Relaxed structures from a DFT study of interstitial Ar in In3AlAs4 (P-43m)

They can include metastable forms and reference structures, such as a clean host or a free molecule. Learned potentials proposed many of the starting structures, and made any amorphous part.

A periodic cell (Al6ArAs24In18, charge +2), relaxed in DD-RSH-CAM:
49
Lattice="-5.9727 -5.9727 5.9727 -5.9727 5.9727 5.9727 -5.9727 0 -11.9455" pbc="T T T"
As -7.419 -1.321 -10.465
As -7.617 1.27 -7.246
In -9.1 -2.845 -6.26
Al -5.534 0.045 -6.005
In -9.07 3.062 -5.957
Al -11.93 -5.932 -5.942
As -7.762 -0.519 -5.453
As -10.429 -4.494 -4.57
As -10.773 1.595 -4.613
As -13.409 -1.526 -4.442
Ar -7.848 -2.543 -3.388
In -9.13 0.307 -3.131
In -14.922 0.005 -2.952
In -2.918 -0.034 -2.997
In -5.973 2.962 -2.967
In -11.874 -3.049 -2.946
In -12.057 3.087 -2.911
As -10.482 -1.376 -1.498
As -7.417 1.373 -1.479
As -10.364 4.516 -1.522
As -4.504 -1.407 -1.414
As -13.388 1.455 -1.377
In -8.907 -2.922 -0.038
Al -11.95 -0.03 -0.009
Al -5.994 -0.024 -0.012
In -8.882 2.974 -0.004
As -13.326 -1.49 1.386
As -7.357 -1.456 1.41
As -10.471 1.393 1.375
As -4.621 1.48 1.361
As -10.373 -4.448 1.477
As -7.365 4.421 1.531
In -6.037 -3.11 2.924
In -8.923 -0.072 2.945
In -14.806 -0.004 2.905
In -3.151 0.021 2.91
In -5.976 2.889 3.097
In -11.409 2.387 3.561
As -4.786 -1.373 4.398
As -10.507 -1.446 4.53
As -7.418 -4.567 4.575
As -7.486 1.38 4.592
As -13.373 1.201 4.769
In -8.965 -2.987 5.958
Al -6.095 -0.053 6.02
In -8.897 3.045 6.042
Al -11.881 -0.166 6.126
As -10.463 1.409 7.393
As -10.566 -1.384 10.506

A periodic cell (Al6ArAs24In18, charge +1, atomic moments summing to 0.5 μB), relaxed in r2SCAN+rVV10:
49
Lattice="-5.9727 -5.9727 5.9727 -5.9727 5.9727 5.9727 -5.9727 0 -11.9455" pbc="T T T"
In -8.333 -0.496 -8.297
As -10.53 -1.467 -7.353
As -7.091 1.429 -7.055
Al -11.912 -5.963 -5.916
In -8.968 -3.061 -5.903
In -8.945 2.983 -5.904
Al -5.766 -0.077 -5.726
As -10.514 1.396 -4.558
As -10.512 -4.574 -4.462
As -7.386 -1.483 -4.501
As -13.364 4.512 -4.53
As -4.467 1.478 -4.387
In -14.937 -0.055 -2.953
In -8.99 -0.045 -3.019
In -11.908 2.925 -2.981
In -11.909 -2.986 -2.94
In -2.957 0.053 -2.864
As -7.457 1.406 -1.5
As -4.522 -1.484 -1.439
As -10.518 -1.416 -1.394
As -13.394 1.418 -1.433
As -10.511 4.528 -1.411
Al -6.104 -0.154 -0.132
In -8.982 -2.997 0.034
Al -11.959 0.013 0.005
In -8.953 2.97 -0.022
As -5.184 1.845 0.802
As -13.394 -1.386 1.448
As -10.521 1.446 1.391
As -7.528 4.657 1.398
As -7.421 -1.461 1.46
Ar -3.182 2.035 2.815
In -8.953 0.069 2.925
In -5.952 -3.008 2.975
In -11.984 -2.949 2.995
In -11.93 2.928 3.003
In -6.174 3.094 2.952
In -14.918 -0.004 3.056
As -10.568 -1.287 4.44
As -7.407 1.435 4.548
As -7.352 -4.511 4.621
As -13.388 1.452 4.582
As -4.585 4.501 4.568
In -9.02 -2.867 5.787
Al -11.963 0.034 5.989
Al -5.996 0.003 5.99
In -8.992 2.947 6.011
As -7.416 -1.465 7.392
As -10.505 1.388 7.444

A periodic cell (Al6ArAs24In18, charge +1, atomic moments summing to 0.5 μB), relaxed in r2SCAN+rVV10:
49
Lattice="-5.9727 -5.9727 5.9727 -5.9727 5.9727 5.9727 -5.9727 0 -11.9455" pbc="T T T"
As -7.449 1.447 -7.424
In -9.629 -3.643 -6.456
Al -5.833 0.172 -6.105
In -9.014 2.976 -5.975
As -10.87 -4.877 -4.518
As -10.551 1.429 -4.53
As -6.793 -0.784 -4.137
Ar -8.8 -2.796 -3.94
In -12.021 -2.983 -3.012
In -3.018 0.04 -3.015
In -11.972 3.001 -2.976
In -8.929 0.211 -2.885
As -10.537 -1.377 -1.486
As -13.398 1.39 -1.448
As -10.507 4.527 -1.431
As -4.438 -1.383 -1.321
As -7.357 1.562 -1.325
In -8.906 -2.898 -0.085
Al -11.983 -0.03 0.013
Al -5.946 0.04 0.024
In -8.982 3.029 0.08
As -10.433 -4.413 1.385
As -13.393 -1.469 1.406
As -7.418 -1.364 1.391
As -10.556 1.428 1.421
As -4.535 1.434 1.465
As -7.426 4.57 1.461
In -6.057 -2.951 2.93
In -11.923 -2.957 2.981
In -14.945 -0.065 2.951
In -8.986 0.003 2.981
In -2.983 -0.034 2.975
In -5.996 2.984 2.972
In -11.772 3.044 3.079
As -7.438 -4.541 4.516
As -4.581 -1.429 4.533
As -13.372 1.442 4.481
As -7.405 1.408 4.521
As -4.582 4.525 4.532
As -10.526 -1.413 4.552
In -9 -3.018 5.947
Al -6.221 5.756 5.904
Al -12.006 -0.013 5.957
Al -6.009 -0.007 5.982
In -9.025 2.836 5.991
As -7.435 -1.458 7.35
As -10.609 1.375 7.434
As -7.546 4.386 7.419
In -8.982 -0.066 8.908
